| crystal | space group | method | result |
|---|---|---|---|
| SrSnBi2 | P4/mmm, tetragonal | r2SCAN+rVV10 | Sn 5s orbital occupancy per atom 1.8; DOS-weighted average of E − E_F over occupied Sn 5s states -6.86 eV; Sn 5p orbital occupancy per atom 2.6; DOS-weighted average of E − E_F over occupied Sn 5p states -2.54 eV; Bi 6s orbital occupancy per atom 1.9; DOS-weighted average of E − E_F over occupied Bi 6s states -10.94 eV |
| Bi3P | R3m, rhombohedral | r2SCAN+rVV10 | Bi 6s orbital occupancy per atom 1.9; DOS-weighted average of E − E_F over occupied Bi 6s states -10.92 eV; Bi 6p orbital occupancy per atom 3.0; DOS-weighted average of E − E_F over occupied Bi 6p states -2.95 eV; P 3p orbital occupancy per atom 3.6; DOS-weighted average of E − E_F over occupied P 3p states -3.05 eV |
| Pb2NiCl6 | P21/c, monoclinic | r2SCAN+U+rVV10 | Pb 6s orbital occupancy per atom 2.0; lead 6s band centre (filled states only, valence band top at zero) -5.80 eV; Pb 6p orbital occupancy per atom 1.2; Ni 3d orbital occupancy per atom 8.3; nickel 3d band centre (filled states only, valence band top at zero) -2.97 eV; Cl 3p orbital occupancy per atom 5.5 |
| Ba8Sr6Ni | R-3, rhombohedral | DFT-r2SCAN | Ba 5p orbital occupancy per atom 6.0; DOS-weighted average of E − E_F over occupied Ba 5p states -14.59 eV; Ni 3d orbital occupancy per atom 9.2; DOS-weighted average of E − E_F over occupied Ni 3d states -1.62 eV |
| LaCoRhAs2 | P4/nmm, tetragonal | DFT-r2SCAN | La 5d orbital occupancy per atom 2.3; La 4f orbital occupancy per atom 0.2; DOS-weighted average of E − E_F over occupied La 4f states -2.02 eV; Co 3d orbital occupancy per atom 8.0; DOS-weighted average of E − E_F over occupied Co 3d states -1.72 eV; Rh 4d orbital occupancy per atom 8.3 |
| K2Li4AsP | Pmm2, orthorhombic | DFT-r2SCAN | K 3p orbital occupancy per atom 6.0; potassium 3p band centre (filled states only, valence band top at zero) -14.80 eV; As 4s orbital occupancy per atom 1.7; arsenic 4s band centre (filled states only, valence band top at zero) -9.33 eV; As 4p orbital occupancy per atom 4.9; arsenic 4p band centre (filled states only, valence band top at zero) -1.19 eV |
| Ca2CuTcO6 | P21/c, monoclinic | r2SCAN+U | Cu 3d orbital occupancy per atom 9.2; copper 3d band centre (filled states only, valence band top at zero) -4.16 eV; Tc 4d orbital occupancy per atom 4.4; technetium 4d band centre (filled states only, valence band top at zero) -5.71 eV; O 2p orbital occupancy per atom 5.0; oxygen 2p band centre (filled states only, valence band top at zero) -3.76 eV |
| Ba2SrNp3N8 | R3m, rhombohedral | DFT-r2SCAN | N 2p orbital occupancy per atom 3.9; nitrogen 2p band centre (filled states only, valence band top at zero) -1.98 eV |
| YMg2Pt2 | I4/mmm | DFT-r2SCAN | Y 4d orbital occupancy per atom 2.0; DOS-weighted average of E − E_F over occupied Y 4d states -2.88 eV; Pt 5d orbital occupancy per atom 9.3; DOS-weighted average of E − E_F over occupied Pt 5d states -3.37 eV |
| SrAlVO5 | C2/c, monoclinic | DFT-r2SCAN | Al 3p orbital occupancy per atom 0.7; aluminum 3p band centre (filled states only, valence band top at zero) -3.98 eV; V 3d orbital occupancy per atom 3.0; vanadium 3d band centre (filled states only, valence band top at zero) -4.13 eV; O 2p orbital occupancy per atom 5.0; oxygen 2p band centre (filled states only, valence band top at zero) -2.82 eV |
| YHfNi2 | P4/mmm | DFT-r2SCAN | Y 4d orbital occupancy per atom 2.2; DOS-weighted average of E − E_F over occupied Y 4d states -2.04 eV; Hf 5d orbital occupancy per atom 3.2; DOS-weighted average of E − E_F over occupied Hf 5d states -2.69 eV; Ni 3d orbital occupancy per atom 8.8; DOS-weighted average of E − E_F over occupied Ni 3d states -2.08 eV |
| Ni4GeSi | Pnma, orthorhombic | DFT-r2SCAN | Si 3p orbital occupancy per atom 3.1; DOS-weighted average of E − E_F over occupied Si 3p states -4.83 eV |